At the HLE17 level, Eu2STe in Pmc21 shows a maximum local spin moment of 6.586 μB.
At the r²SCAN level, AuCsTe3U in Cmcm (remark: doubtful: the cells may be in different spin or electronic states, so their differences needn't come from the stated change) shows a maximum local spin moment of 2.245 μB.
According to r2SCAN+D3(BJ), C36H22Br3N10 in P-1 (pressurized to 0.5 GPa) has a maximum local spin moment of 0.012 μB.
At the sX-LDA level, NaBaVF6 in P312 (-1% biaxial strain in the (0001) plane) shows a maximum local spin moment of 1.924 μB.